crystal, space group, case, method, remark, result, experimental value
UNi4Zn, No. 216, "neutral U antisite on the Zn site, periodic cell with 24 atoms", HSEsol, -, density of electronic states g(E) within roughly 0.4 eV on either side of the Fermi level 0.467 states/eV per atom; spin polarisation near the Fermi level -5.01 %; net μ_spin per cell 13.31 μB; largest on-site spin moment 1.513 μB, -
W-Mn-Pd compound WMnPd₁₄, "P4/mmm, tetragonal", "neutral W_Pd (site 4 of 5), 32 atoms/cell", r2SCAN, -, mean radial displacement of the defect's first coordination shell (positive outward) -0.008 Å; max. displacement of host atoms 0.060 Å, -
GaAl₅P₆ (gallium aluminum phosphide), "R3, rhombohedral", "neutral V_Al (site 2 of 3), 48 atoms/cell", HSE06, -, mean radial displacement of the defect's first coordination shell (positive outward) -0.003 Å; max. displacement of host atoms 0.032 Å, -
Cr₂Ga₂Se₅S, "Cm, monoclinic", -, HSE06, -, magnetization M 0.6 μB/atom, -
Cr-Rh compound CrRh₃, "Pm-3m, cubic", "Fe_Cr, site fraction 1/8", r2SCAN+rVV10, -, energy of substitution 0.3 eV, -
Ca-Bi compound CaBi, "P4/mmm, tetragonal", "(110) face, slab thickness = 10.5 Å", HSE06, doubtful: it includes the strain energy of another functional's geometry, surface formation energy 0.4 J/m², -
KNaTl₂O₂ (potassium sodium thallium oxide), "Cm, monoclinic", -, r2SCAN+D3(BJ)-ATM, -, electron effective mass m* 0.40 m_0, -
Ru-Al-Ga compound Ru₁₂AlGa₂, "I4/m, tetragonal", -, PET-OMat-S (machine-learned potential), -, elastic-constant Debye temperature TD 398.3 K, -
NaO2Cl, C2/c, -, SevenNet-0 (machine-learned potential), -, heat of formation -0.7 eV/atom, formation enthalpy = -72.65 kcal/mol (298 K)
Sn₃Ge₄Si₅, "Cm, monoclinic", "neutral V_Ge (site 3 of 4), 24 atoms/cell", HSE06, -, density of electronic states g(E) within roughly 0.4 eV on either side of the Fermi level 0.153 states/eV per atom, -
HfTiCo₂Cu₂Al₂, "P-4m2, tetragonal", "neutral V_Al (8-fold site), 32-atom cell, μi = μi(pure element)", PBEsol, -, E_form 3.5 eV, -
Nb₂W₂S₇Te, "P3m1, trigonal", "Ta_W (site 2 of 2), site fraction 1/6", MS0, -, density of electronic states g(E) within roughly 0.4 eV on either side of the Fermi level 0.494 states/eV per atom, -
Ba₃Ga₂Si₂ (barium gallium silicide), "C2/m, monoclinic", "Al_Si, site fraction 1/10", r2SCAN, -, "a-axis length 6.650 Å; b-axis length 19.90 Å; c-axis lattice parameter 4.289 Å; ⟨dNN⟩ (dopant site, 2-fold coordination) 2.578 Å; ΔV/V (per-atom volumes) 1.294 %", -
V-Mo-Cr compound V₂MoCr, "Fm-3m, cubic", "Nb_Mo, site fraction 1/8", HSE06, -, energy of substitution 0.7 eV, -
(100) Cd₄ZnS₄Se surface, "Imm2, orthorhombic", slab thickness = 8.1 Å, r2SCAN, -, surface formation energy 0.4 J/m², -
Mg3Y2Si3N8, Pm, "Sb substituting for Si (site 2 of 2), 1 in 6", HSE06, -, theoretical widest band gap in the vicinity of the Fermi level 1.890 eV; theoretical energy gap between occupied and unoccupied states 0.000 eV, -